DFT results

Q: What does r²SCAN give for a cobalt-on-gold substitution in tetragonal Ba5Au2O8 (I4/mmm) (1 out of 4)?
A: The lattice constant a is 8.601 Å, the lattice constant c is 7.011 Å, the mean distance from the doped site to its 4 nearest neighbours is 1.861 Å and the change in volume per atom is -1.397 %.

Q: What does r²SCAN give for monoclinic TiMo3 (P21/m)?
A: The lattice constant a is 5.276 Å, the lattice constant b is 4.443 Å, the lattice constant c is 5.419 Å, the density is 8.897 g/cm³, the mean distance to the nearest neighbour is 2.687 Å and the β of the conventional cell is 99.42 °.

Task: estimate the r²SCAN result for Mo substituting for Zr (site 3 of 3) in HfZr3C2N2 (Pmm2) (1 in 12).
Answer: lattice constant a 3.270 Å, lattice constant b 4.592 Å, lattice constant c 6.550 Å, mean distance from the doped site to its 6 nearest neighbours 2.316 Å and change in volume per atom -1.170 %

Task: estimate the r2SCAN+rVV10 result for an iron-on-germanium substitution in orthorhombic copper germanate (1 out of 6) (remark: not the ground state).
Answer: lattice constant a 8.172 Å, lattice constant b 2.941 Å, lattice constant c 4.804 Å, mean distance from the doped site to its 4 nearest neighbours 1.871 Å and change in volume per atom -0.885 %

Q: What does r2SCAN+rVV10 give for Ni substituting for Pd in TiPdTe4 (P-3m1) (1 in 4)?
A: The lattice constant a is 3.907 Å, the lattice constant c is 11.89 Å, the mean distance from the doped site to its 6 nearest neighbours is 2.564 Å and the change in volume per atom is -1.206 %.

Task: estimate the GGA-PBEsol result for a gold-on-silver substitution in orthorhombic K3Ag2F7 (Ccce) (1 out of 4).
Answer: lattice constant a 6.165 Å, lattice constant b 21.72 Å, lattice constant c 6.226 Å, mean distance from the doped site to its 6 nearest neighbours 2.173 Å and change in volume per atom 3.392 %

Q: What does GGA-PBEsol give for tetragonal ScFeSi (I4/mmm)?
A: The lattice constant a is 3.837 Å, the lattice constant c is 12.32 Å, the density is 4.718 g/cm³, the mean distance to the nearest neighbour is 2.446 Å and the shortest distance between two atoms is 2.336 Å.

Q: What does rVV10 give for triclinic TaMo4Se10 (P1)?
A: The lattice constant a is 5.884 Å, the lattice constant b is 6.726 Å and the lattice constant c is 8.995 Å.